Simulation summary

amorphous InGaZnO₄ containing an H_i defect | r²SCAN (remark: a learned potential made the glass; the activation energy is too high, to judge by measurements) | standard deviation across samples of the long-range diffusion barrier starting from the lowest-energy site, charge +1 0.11 eV